Crystal & Space group & Case & Method & Specific surface energy [J m⁻²] \\
\hline
hafnium carbide Hf$_2$C & P4$_2$/mnm & (100)-oriented surface & r²SCAN & 2.23 \\
gamma-MoC & P-6m2 & (11-20) surface & r²SCAN & 3.57 \\
ruthenium tantalum oxide RuTaO$_4$ & I4$_1$md & (100)-oriented surface & r²SCAN & 1.19 \\
orthorhombic VCaO$_3$(100) surface & Pnma & - & r²SCAN & 1.08 \\
CuGe$_2$P$_3$(101) surface & Cc & - & r²SCAN & 0.89 \\
Rb2BeSiO4 & P63mc & (11-20) surface & r²SCAN & 0.39 \\
BaCdSe2 & Pnma & (001) surface & r²SCAN & 0.44 \\
YPtAu$_2$ intermetallic & Pmmn & (001)-oriented surface & r²SCAN & 1.04 \\
CaH$_2$S$_2$O$_8$(012) surface & P$\bar{1}$ & - & r²SCAN+rVV10 & 0.29 \\
manganese rhodium oxide Mn$_4$Rh$_6$O$_{19}$ & P$\bar{1}$ & (010)-oriented surface & r²SCAN & 1.61 \\
hafnium nitride Hf$_2$N & R$\bar{3}$m & (10$\bar{1}$4)-oriented surface & r²SCAN & 1.70 \\
Na2TbAu2Te4 & C2/m & (20-3) surface & r²SCAN & 0.25 \\
indium gallium arsenide InGaAs$_2$ & F$\bar{4}$3m & (110)-oriented surface & r²SCAN+rVV10 & 0.72 \\
CdBe2S3 & Cmc21 & (110) surface & r²SCAN+rVV10 & 0.68 \\
Re3Co & R-3m & (02-21) surface & r²SCAN & 3.12 \\
titanium tantalum tin carbide Ti$_8$Ta$_4$Sn$_5$C$_8$ & P$\bar{6}$m2 & (0001)-oriented surface & r²SCAN & 0.57 \\
LaSiO$_3$(010) surface & P2$_1$/c & - & r²SCAN & 0.65 \\
rhodium oxide RhO$_2$ & Pnma & (001)-oriented surface & r²SCAN+rVV10 & 1.21 \\
AlNbO3 & P-6m2 & (0001) surface & r²SCAN & 1.77 \\
Zn$_2$CuLuO$_4$ & R$\bar{3}$m, No. 166 & (10$\bar{1}$7) slab & r²SCAN & 1.14 \\
scandium gallium oxide ScGaO$_3$ & P6$_3$/mmc & (20$\bar{2}$1)-oriented surface & r²SCAN & 1.43 \\
SnInLaCaO$_6$(100) surface & Pc & - & r²SCAN & 1.36 \\
AlSbO$_3$(0001) surface & P6$_3$22 & - & r²SCAN+rVV10 & 0.13 \\
Zr2TiSi & P42/n & (211) surface & r²SCAN & 1.88 \\